First-principles data

CCr2PtW [P4/mmm, tetragonal], (001)-plane biaxial strain: -0.5%; r2SCAN; out-of-plane strain normal to (001): 0.137 %
Mg2Cd5ZnO8 [P4mm]; rev-vdW-DF2; ΔHf: -1.2 eV per atom